Calculated properties

- Sc4Ga3Si5 (Cm): DFT (PBEsol) (remark: doubtful) mixing energy relative to ScSi2 and ScGa2 in the Cmcm structure 33.49 meV/atom